First-principles data

With DFT-r2SCAN, we obtain for the (100) surface plane of tetragonal NiBe3 intermetallic in I4/mmm (non-spin-polarized) a surface energy per unit area of 2.50 J m⁻².
With r²SCAN+rVV10, we obtain for the (010) surface of La3NTe3 in C2/m a surface energy per unit area of 0.68 J m⁻².